DFT results

$\mathrm{H_{i}}$ in MAB phase Mo$_2$AlB$_2$ was studied in DFT (LDA), where its H binding energy (one added atom) equals 0.00 eV, its relaxation volume of one H interstitial equals 2.5 Å^3 and its ΔM$_{tot}$ of the cell on adding one H atom equals 0.00 μ_B.
The (001) surface of RbMnZnAs2 in I-4m2 was studied in DFT (r2SCAN), where its work function equals 1.69 eV.
Interstitial He in Sc4MgRu6As6 in Im-3m was studied in DFT (r2SCAN) (remark: in a cell of 17 atoms), where its He binding energy (one added atom) equals -1.94 eV and its relaxation volume of one He interstitial equals 6.9 Å^3.
Within hybrid DFT (HSE06), BaLu$_2$O$_4$ (barium lutetium oxide) in Cmcm, #63 is found to have a calculated band gap of 4.38 eV.
Within r2SCAN+rVV10 with independent particles and HSE06's gap, at long wavelengths, KTmZrSe4 in P2/c (gap: HSE06, wavelength: 589, thickness: 500) is found to have an independent-particle refractive index in the long-wavelength limit of 2.51 and a static birefringence Δn (IPA) of 0.330.
Within DFT (r2SCAN), the (111) surface plane of Ta$_5$GaSi$_3$ (tantalum gallium silicide) in Pnma, #62 is found to have a work function of 4.21 eV.
Within DFT (r2SCAN), Ca$_2$Sc$_3$RuSn$_2$ intermetallic in P4/mmm, #123 is found to have a bulk modulus B$_0$ of 58 GPa.
Within DFT (r2SCAN), BaSc2OsGe in P4/nmm is found to have a bulk modulus B$_0$ of 57 GPa.